{"formula": "monoclinic Ba₂GaLiO₄", "sg": "P2₁/m, No. 11", "xc": "r²SCAN", "Ba 5p orbital occupancy per atom": 5.9, "centre of gravity of the occupied Ba 5p states with respect to the top of the valence band [eV]": -10.66, "Ga 4s orbital occupancy per atom": 0.5, "centre of gravity of the occupied Ga 4s states with respect to the top of the valence band [eV]": -4.73, "Ga 4p orbital occupancy per atom": 0.8, "centre of gravity of the occupied Ga 4p states with respect to the top of the valence band [eV]": -2.49}